Simulation summary

compound, space group, system, method, computed lowest direct bandgap [eV]
AsS2, C2/m, +1% uniaxial strain along [010], vdW-DF-C09, 1.487
ZnBa2F6, I4/mmm, -, PBEsol, 5.823